gaseous SnEt3Cl, name: chlorotriethyltin / binary-encounter-Bethe (BEB) theory on Hartree-Fock orbitals with an ωB97M-V threshold (remark: not checked against measurements) / electron-impact total ionization cross section (TICS) at 70 eV: 23.7 Å² / electron-impact total ionization cross section (TICS) at 100 eV: 22.8 Å² / electron-impact total ionization cross section (TICS) at 200 eV: 17.7 Å² / electron-impact total ionization cross section (TICS) at 500 eV: 10.2 Å² / electron-impact total ionization cross section (TICS) at 1000 eV: 6.11 Å²
gaseous SnH(OMe)2, name: hydridodimethoxotin / binary-encounter-Bethe (BEB) theory on Hartree-Fock orbitals with an ωB97M-V threshold (remark: not checked against measurements) / electron-impact total ionization cross section (TICS) at 70 eV: 12.4 Å² / electron-impact total ionization cross section (TICS) at 100 eV: 12.2 Å² / electron-impact total ionization cross section (TICS) at 200 eV: 9.85 Å² / electron-impact total ionization cross section (TICS) at 500 eV: 5.86 Å² / electron-impact total ionization cross section (TICS) at 1000 eV: 3.57 Å²
gaseous AlH2(SMe), name: dihydrido(methanethiolato)aluminium / binary-encounter-Bethe (BEB) theory on Hartree-Fock orbitals with an ωB97M-V threshold (remark: not checked against measurements) / electron-impact total ionization cross section (TICS) at 70 eV: 10.5 Å² / electron-impact total ionization cross section (TICS) at 100 eV: 9.79 Å² / electron-impact total ionization cross section (TICS) at 200 eV: 7.30 Å² / electron-impact total ionization cross section (TICS) at 500 eV: 4.08 Å² / electron-impact total ionization cross section (TICS) at 1000 eV: 2.42 Å²
gaseous GaMe2(SiH3), name: dimethyl(silyl)gallium / binary-encounter-Bethe (BEB) theory on Hartree-Fock orbitals with an ωB97M-V threshold (remark: not checked against measurements) / electron-impact total ionization cross section (TICS) at 70 eV: 13.6 Å² / electron-impact total ionization cross section (TICS) at 100 eV: 12.9 Å² / electron-impact total ionization cross section (TICS) at 200 eV: 10.1 Å² / electron-impact total ionization cross section (TICS) at 500 eV: 5.94 Å² / electron-impact total ionization cross section (TICS) at 1000 eV: 3.65 Å²
gaseous GaMe2(OtBu), name: (tert-butoxo)dimethylgallium / binary-encounter-Bethe (BEB) theory on Hartree-Fock orbitals with an ωB97M-V threshold (remark: not checked against measurements) / electron-impact total ionization cross section (TICS) at 70 eV: 20.5 Å² / electron-impact total ionization cross section (TICS) at 100 eV: 20.3 Å² / electron-impact total ionization cross section (TICS) at 200 eV: 16.4 Å² / electron-impact total ionization cross section (TICS) at 500 eV: 9.89 Å² / electron-impact total ionization cross section (TICS) at 1000 eV: 6.10 Å²
gaseous Ti(NHMe)(OMe)3, name: trimethoxo(methylamido)titanium / binary-encounter-Bethe (BEB) theory on Hartree-Fock orbitals with an ωB97M-V threshold (remark: not checked against measurements; Hartree-Fock's electronic state may differ from DFT's) / electron-impact total ionization cross section (TICS) at 70 eV: 20.8 Å² / electron-impact total ionization cross section (TICS) at 100 eV: 20.9 Å² / electron-impact total ionization cross section (TICS) at 200 eV: 17.3 Å² / electron-impact total ionization cross section (TICS) at 500 eV: 10.5 Å² / electron-impact total ionization cross section (TICS) at 1000 eV: 6.44 Å²
gaseous AsHBr, name: bromohydridoarsenic / binary-encounter-Bethe (BEB) theory on Hartree-Fock orbitals with an ωB97M-V threshold (remark: not checked against measurements) / electron-impact total ionization cross section (TICS) at 70 eV: 8.39 Å² / electron-impact total ionization cross section (TICS) at 100 eV: 7.73 Å² / electron-impact total ionization cross section (TICS) at 200 eV: 5.67 Å² / electron-impact total ionization cross section (TICS) at 500 eV: 3.12 Å² / electron-impact total ionization cross section (TICS) at 1000 eV: 1.84 Å²
gaseous WO2S, name: dioxosulfidotungsten / binary-encounter-Bethe (BEB) theory on Hartree-Fock orbitals with an ωB97M-V threshold (remark: not checked against measurements; Hartree-Fock's electronic state may differ from DFT's) / electron-impact total ionization cross section (TICS) at 70 eV: 10.1 Å² / electron-impact total ionization cross section (TICS) at 100 eV: 9.99 Å² / electron-impact total ionization cross section (TICS) at 200 eV: 8.15 Å² / electron-impact total ionization cross section (TICS) at 500 eV: 4.91 Å² / electron-impact total ionization cross section (TICS) at 1000 eV: 3.01 Å²
gaseous SnCl2(py), name: dichloro(pyridine)tin / binary-encounter-Bethe (BEB) theory on Hartree-Fock orbitals with an ωB97M-V threshold (remark: not checked against measurements) / electron-impact total ionization cross section (TICS) at 70 eV: 21.8 Å² / electron-impact total ionization cross section (TICS) at 100 eV: 21.0 Å² / electron-impact total ionization cross section (TICS) at 200 eV: 16.3 Å² / electron-impact total ionization cross section (TICS) at 500 eV: 9.40 Å² / electron-impact total ionization cross section (TICS) at 1000 eV: 5.66 Å²
gaseous ZrCl3(dmp), name: trichloro(3-dimethylaminopropyl)zirconium / binary-encounter-Bethe (BEB) theory on Hartree-Fock orbitals with an ωB97M-V threshold (remark: not checked against measurements; Hartree-Fock's electronic state may differ from DFT's) / electron-impact total ionization cross section (TICS) at 70 eV: 27.3 Å² / electron-impact total ionization cross section (TICS) at 100 eV: 26.6 Å² / electron-impact total ionization cross section (TICS) at 200 eV: 21.1 Å² / electron-impact total ionization cross section (TICS) at 500 eV: 12.3 Å² / electron-impact total ionization cross section (TICS) at 1000 eV: 7.46 Å²
gaseous MoOI2, name: diiodooxomolybdenum / binary-encounter-Bethe (BEB) theory on Hartree-Fock orbitals with an ωB97M-V threshold (remark: not checked against measurements; its ionization threshold is unsure; Hartree-Fock's electronic state may differ from DFT's) / electron-impact total ionization cross section (TICS) at 70 eV: 14.9 Å² / electron-impact total ionization cross section (TICS) at 100 eV: 14.0 Å² / electron-impact total ionization cross section (TICS) at 200 eV: 10.7 Å² / electron-impact total ionization cross section (TICS) at 500 eV: 6.14 Å² / electron-impact total ionization cross section (TICS) at 1000 eV: 3.69 Å²
gaseous SiClI, name: chloroiodosilylene / binary-encounter-Bethe (BEB) theory on Hartree-Fock orbitals with an ωB97M-V threshold (remark: not checked against measurements) / electron-impact total ionization cross section (TICS) at 70 eV: 11.5 Å² / electron-impact total ionization cross section (TICS) at 100 eV: 10.6 Å² / electron-impact total ionization cross section (TICS) at 200 eV: 7.77 Å² / electron-impact total ionization cross section (TICS) at 500 eV: 4.28 Å² / electron-impact total ionization cross section (TICS) at 1000 eV: 2.53 Å²